Computed values

Within optB88-vdW//rev-vdW-DF2, the reaction Al(CH3)3Br* + MoO2Br* → Al(CH3)2Br* + MoO2(CH3)Br* on Mo(111) (remark: the same calculation in rev-vdW-DF2 missed its lab check; close to its periodic image, so may depend on the cell's size; only an estimate, as no saddle converged; further bonds break past the saddle) is found to have a barrier height from the separately adsorbed reactants of 0.35 eV.

the conversion of adsorbed NH$_2$ and adsorbed oxygen into adsorbed NH and adsorbed OH on Ru(0001) was studied in rev-vdW-DF2 (remark: this method missed its lab check), where its barrier height from the separately adsorbed reactants equals 1.33 eV.